First-principles data

Compound	Symmetry	Functional	Remark	Energy of mixing from In2Si2O7 and Lu2Si2O7 in the C2/m structure [meV/atom]
LuInSi2O7	C2	r2SCAN+D3(BJ)	doubtful: it includes the strain energy of another functional's geometry	5.216